Q: What does r2SCAN give for Ag12Sn3Sb in Fmm2, no. 42?
A: The density of electronic states g(E) within roughly 0.4 eV on either side of the Fermi level is 0.240 states/eV per atom.

Task: estimate the PBEsol result for Rh10SnGe5 in Pm, no. 6 (biaxial ε_∥ = +3%, (001) plane).
Answer: density of electronic states g(E) within roughly 0.4 eV on either side of the Fermi level 0.558 states/eV per atom, E_strain 19.85 meV/atom and ⟨σ_∥⟩ (tension positive) 6.917 GPa

Q: What does HSE06 give for In3Ga3PSb5 in Pmm2, no. 25 (biaxial ε_∥ = -1.2%, (001) plane)?
A: The density of electronic states g(E) within roughly 0.4 eV on either side of the Fermi level is 0.314 states/eV per atom.

Task: estimate the PBEsol result for Sc6As4TeS in C2/m, no. 12 (under uniaxial strain of +2% in the [001] direction, other dimensions fixed).
Answer: density of electronic states g(E) within roughly 0.4 eV on either side of the Fermi level 0.352 states/eV per atom, E_strain 4.106 meV/atom and uniaxial stress (+ tensile, − compressive) 3.185 GPa

Task: estimate the r2SCAN result for Sc6PBi5 in C2/m, no. 12.
Answer: density of electronic states g(E) within roughly 0.4 eV on either side of the Fermi level 0.212 states/eV per atom

Task: estimate the HSE12s result for In4CuO7 in C2/m, no. 12 (16 GPa).
Answer: density of electronic states g(E) within roughly 0.4 eV on either side of the Fermi level 0.044 states/eV per atom

Q: What does MS-B86bl give for AlB5N3P3 in Cm, no. 8?
A: The density of electronic states g(E) within roughly 0.4 eV on either side of the Fermi level is 0.124 states/eV per atom.

Task: estimate the PBEsol result for LaMn2Ge2N in Cmmm, no. 65.
Answer: density of electronic states g(E) within roughly 0.4 eV on either side of the Fermi level 0.674 states/eV per atom and largest atomic spin magnetic moment 2.222 μB

Q: What does LDA give for Pt5Ni in P4/mmm (no spin)?
A: The density of electronic states g(E) within roughly 0.4 eV on either side of the Fermi level is 1.595 states/eV per atom.

Q: What does TASK give for MnRu2Li in R-3m, no. 166 (9 GPa)?
A: The density of electronic states g(E) within roughly 0.4 eV on either side of the Fermi level is 0.879 states/eV per atom and the largest atomic spin magnetic moment is 2.855 μB.

Task: estimate the r²SCAN+SOC result for Si3C2Sn in P3m1, no. 156.
Answer: density of electronic states g(E) within roughly 0.4 eV on either side of the Fermi level 0.106 states/eV per atom

Q: What does r2SCAN give for Mn4Bi3 in C2/m, no. 12?
A: The density of electronic states g(E) within roughly 0.4 eV on either side of the Fermi level is 0.514 states/eV per atom, the spin polarisation of the electronic states near the Fermi level is -19.83 % and the largest atomic spin magnetic moment is 4.298 μB.

Task: estimate the r2SCAN result for ZnFeCr3AlSe8 in R3m, no. 160 (remark: not the ground state).
Answer: density of electronic states g(E) within roughly 0.4 eV on either side of the Fermi level 0.212 states/eV per atom, spin polarisation of the electronic states near the Fermi level -83.53 % and largest atomic spin magnetic moment 3.383 μB

Task: estimate the sX-LDA result for Zr4S2Se5Te in P3m1, no. 156 (+1.5% (0001) biaxial strain, out-of-plane dimension fixed) (remark: doubtful).
Answer: density of electronic states g(E) within roughly 0.4 eV on either side of the Fermi level 0.179 states/eV per atom

Task: estimate the PBEsol result for CoPd5 in P-62m, no. 189 (ferromagnetic alignment).
Answer: density of electronic states g(E) within roughly 0.4 eV on either side of the Fermi level 1.402 states/eV per atom, spin polarisation of the electronic states near the Fermi level -52.19 % and largest atomic spin magnetic moment 2.169 μB

Q: What does rev-vdW-DF2 give for Ru2NiCuAl2 in P4mm, no. 99 (10 GPa)?
A: The density of electronic states g(E) within roughly 0.4 eV on either side of the Fermi level is 0.816 states/eV per atom.

Task: estimate the LDA result for HfTa2W8 in C2/m, no. 12 (uniaxial strain ∥ [001]: +1.5%).
Answer: density of electronic states g(E) within roughly 0.4 eV on either side of the Fermi level 0.516 states/eV per atom

Q: What does PBEsol give for TaWRh4Ni2 in Amm2, no. 38?
A: The density of electronic states g(E) within roughly 0.4 eV on either side of the Fermi level is 0.635 states/eV per atom.

Task: estimate the r2SCAN result for Ga4NbO8 in C2/m, no. 12.
Answer: density of electronic states g(E) within roughly 0.4 eV on either side of the Fermi level 0.141 states/eV per atom

Task: estimate the r2SCAN result for CoPt3Al12 in P4/mmm, no. 123.
Answer: density of electronic states g(E) within roughly 0.4 eV on either side of the Fermi level 0.380 states/eV per atom

Q: What does LDA give for Ti3V3MoCo in R-3, no. 148?
A: The density of electronic states g(E) within roughly 0.4 eV on either side of the Fermi level is 1.226 states/eV per atom.

Q: What does r2SCAN give for CaLaLiIn in F-43m, no. 216?
A: The density of electronic states g(E) within roughly 0.4 eV on either side of the Fermi level is 0.592 states/eV per atom.

Q: What does vdW-DF-cx give for HfZrTi2As2 in I4mm, no. 107?
A: The density of electronic states g(E) within roughly 0.4 eV on either side of the Fermi level is 0.598 states/eV per atom.

Q: What does r2SCAN give for Sc6IrTeSe in P-62c, no. 190?
A: The density of electronic states g(E) within roughly 0.4 eV on either side of the Fermi level is 0.952 states/eV per atom.